Computed values

| Formula | Space group | Case | Functional | Frequency below which heat is carried in 100 nm grains (50%) [cm-1] | Frequency below which heat is carried in 100 nm grains (90%) [cm-1] |
|---|---|---|---|---|---|
| La2CuInS5 | Cmc21 | at 300 K | DFT-r2SCAN | 50 | 135 |
| WSnCaO6 | P-31c | 300 K | DFT-r2SCAN | 67 | 212 |